When Ru substituting for Al at the coincidence interface of Al-terminated θ-CuAl2(001) with two sheets of graphene (minimum-energy site, area per solute 1.08 nm², surface cells matched 3:20, θ = 15°, ε$_{graphene}$ = 3.5% and -0.4%) is calculated with r2SCAN+rVV10 (remark: an idealized interface, with no sites tried inside the graphene), the shortest Ru-Al distance from the solute is 2.45 Å, the shortest Ru-Cu distance from the solute is 2.64 Å and the Voronoi cell volume of the Ru solute is 14.4 Å3.